DFT results

| compound | symmetry | functional | average electron effective mass [mₑ] |
|---|---|---|---|
| ordered Mg₀.₇₅Cd₀.₂₅O | P6̄m2, hexagonal | r²SCAN | 0.32 |